First-principles data

With PBEsol, we obtain for the (010) face of diaspore (HAlO$_{2}$) (d$_{slab}$ = 4.3 Å) an ionization energy of 8.47 eV.
Calculations on ZnPb (Pm$\bar{3}$m) with PBE (remark: doubtful) yield a density of states within about 0.4 eV of the Fermi energy of 0.472 states/eV per atom.
Calculations on a sheet of GeS2 (P42/nmc) (2 layers) with HSE06@PBE yield an ionization energy of 6.33 eV.
With RPBE, we obtain for the (010) face of PdTeSe (C2/m) (d$_{slab}$ = 5.9 Å) (remark: doubtful: it includes the strain energy of another functional's geometry) a surface energy γ of 0.37 J m⁻².
With PBE, we obtain for the (110) face of ordered Zr$_{0.5}$Ti$_{0.5}$N (P4/mmm) (d$_{slab}$ = 4.4 Å) a density of states within about 0.2 eV of the Fermi energy of 0.574 states/eV per atom.
Calculations on the (11$\bar{2}$0) face of TaSi$_{2}$C$_{3}$ (P3m1) (d$_{slab}$ = 7.9 Å) with PBEsol yield a surface energy γ of 2.27 J m⁻².
Calculations on TaNbO$_{5}$ (Pmc2$_{1}$) with LDA (remark: doubtful: it includes the strain energy of another functional's geometry) yield a formation energy per atom of -2.99 eV per atom.
With r2SCAN, we obtain for MgZn2Si3N6 (Cm) a calculated E$_{gap}$ of 1.40 eV.
Calculations on the (110) face of TiN (d$_{slab}$ = 8.9 Å) with MACE-MPA-0 (machine-learned potential) yield a surface energy γ of 2.57 J m⁻².
When ZnS (phase not stated) is measured, the ionisation energy is 7.5 eV. Calculations on the (10$\bar{1}$0) face of hexagonal ZnS (d$_{slab}$ = 13.1 Å) with PBE yield an ionization energy of 5.96 eV.
With r2SCAN, we obtain for N incorporated on the O sublattice (site 1 of 5) in In$_{2}$GeSiO$_{7}$ (Cm) (1/21 substitution) (remark: doubtful) a largest local spin magnetic moment μ$_{spin}$ of 0.618 Bohr magnetons.
Calculations on a two-dimensional structure of ordered WSe$_{0.5}$Te$_{1.5}$ (C2/m) (2-layer) with PBEsol yield a calculated E$_{g}$^dir of 1.031 eV.